Computed values

Q: What does r²SCAN give for the (10-10) surface of Zn3CuSc3Si2 in P-62m, no. 189 (11.1-Å-thick slab)?
A: The density of states within about 0.2 eV of the Fermi energy is 0.486 states/eV per atom.

Task: estimate the r²SCAN result for the (11-20) surface of Ni2Pt2Co in R3m, no. 160 (9.2-Å-thick slab).
Answer: density of states within about 0.2 eV of the Fermi energy 0.917 states/eV per atom, spin polarization near EF -43.76 % and largest atomic spin magnetic moment 2.197 Bohr magnetons

Q: What does HSE06 give for the (001) surface of InScLa in P4/nmm, no. 129 (7.8-Å-thick slab) (remark: doubtful)?
A: The density of states within about 0.2 eV of the Fermi energy is 1.055 states/eV per atom.

Q: What does r2SCAN+rVV10 give for the (100) surface of ZnFe8 in I4/mmm, no. 139 (8.4-Å-thick slab)?
A: The density of states within about 0.2 eV of the Fermi energy is 0.651 states/eV per atom, the spin polarization near EF is -58.29 % and the largest atomic spin magnetic moment is 3.189 Bohr magnetons.

Task: estimate the r²SCAN result for the (11-20) surface of NiCo2Ru in R3m, no. 160 (3.8-Å-thick slab).
Answer: density of states within about 0.2 eV of the Fermi energy 1.010 states/eV per atom, spin polarization near EF -41.92 % and largest atomic spin magnetic moment 2.156 Bohr magnetons

Task: estimate the N12 result for Ga5Co4Fe in P4/mmm, no. 123.
Answer: density of states within about 0.2 eV of the Fermi energy 0.561 states/eV per atom and largest atomic spin magnetic moment 0.020 Bohr magnetons

Task: estimate the PBEsol result for the (010) surface of Sn2AgNi3Sb in Cm, no. 8 (10.3-Å-thick slab).
Answer: density of states within about 0.2 eV of the Fermi energy 0.631 states/eV per atom

Task: estimate the r²SCAN result for the (110) surface of Pd2GeSi in P4mm (9.6 Å film).
Answer: density of states within about 0.2 eV of the Fermi energy 0.226 states/eV per atom